Simulation summary

LAK on r²SCAN geometries run on amorphous In-Ga oxide (In:Ga = 2:1), In atom (bonded to 5 O; 3.21 Å from the defect) at an O vacancy (charge 0; the missing O was bonded to 1 In and 2 Ga; nearest metals In at 1.5 Å, Ga at 1.9 Å, In at 3.2 Å, Ga at 3.2 Å and Ga at 3.4 Å) (remark: such values missed their lab check, which had only other elements; a learned potential made the glass; includes a lasting rearrangement of the glass) finished: ¹¹⁵In nuclear quadrupole coupling constant (C_Q) = -203 MHz